DFT results

## silylated a-SiO2 (OSiMe3: 2.1 nm⁻², OH: 2.1 nm⁻²), etch step (*O)3Si(OH) + HF(g) → (*O)3SiF + H2O(g) (HF replacing OH), reaction site: Si, initial bonds to O: 1.60, 1.61, 1.62 and 1.65 Å, bond broken: 1.62 Å, cell area: 1.45 nm²
HSE06-D3(BJ)//r2SCAN+rVV10 results
remark: r2SCAN+rVV10 missed its lab check on barriers; one patch of a glass that a learned potential made; one site of one small amorphous model
forward barrier from the adsorbed state: 1.19 eV
transition state energy ETS referenced to the free reactants: 0.74 eV
transition-state energy relative to the adsorbed products: 1.36 eV